First-principles data

Formula; Symmetry; Case; Functional; Remark; Surface energy per unit area [J m-2]
NbMo4; Fmmm; (010) surface, 9.0 Å film; r2SCAN+SOC; doubtful: it includes the strain energy of another functional's geometry; 2.9
Pb8Te(001) surface; I4/mmm, No. 139; 7.5 Å thick; PET-MAD-S 1.6 (machine-learned potential); -; 0.3